Simulation summary

nitrogen substituting for oxygen in amorphous InGaZnO4 with a low density of 5.24 g/cm³, charge +1, as N bonded to an O, with O bonded to Ga at 1.92 Å, In at 2.49 Å, and N bonded to Ga at 1.95 Å, In at 2.11 Å, In at 2.16 Å by DFT-r2SCAN (remark: a learned potential made the glass) => d(O–N) 1.564 Å, highest harmonic vibrational frequency of the defect atoms (host fixed) 735 cm-1, q_Bader of that O -0.93 e, q_Bader of that N -0.93 e
Ru(10-10) with a single Ru adatom by transition-state theory on RPBE with PBEsol's prefactor (remark: the same calculation in r2SCAN+rVV10 missed its lab check on barriers; functionals disagree on its spin; the slab's magnetism may be an artefact) => surface-diffusion hop rate per path, lowest-barrier direction, 25 °C 26000 s⁻¹, surface-diffusion hop rate per path, lowest-barrier direction, 100 °C 1.3e+06 s⁻¹, surface-diffusion hop rate per path, lowest-barrier direction, 250 °C 1.2e+08 s⁻¹, surface-diffusion hop rate per path, lowest-barrier direction, 400 °C 1.4e+09 s⁻¹